Simulation summary

LDA run on Ba2Hg2O3I2 (space group C2/m) finished: calculated density = 7.33 g/cm^3
r2SCAN+rVV10 run on SO2Cl2 (space group Fdd2, No. 43) finished: calculated density = 2.16 g/cm^3, ΔE vs. competing phases = -78 meV per atom, cohesive energy per atom = 3.15 eV/atom
PBE run on Li8SnO6 (space group R-3, No. 148) finished: calculated density = 3.32 g/cm^3, ΔE vs. competing phases = -14 meV per atom, cohesive energy per atom = 4.19 eV/atom
r2SCAN+rVV10 run on BeAl2Te4 (space group I-4, No. 82) finished: calculated density = 4.74 g/cm^3, ΔE vs. competing phases = -5 meV per atom, cohesive energy per atom = 3.57 eV/atom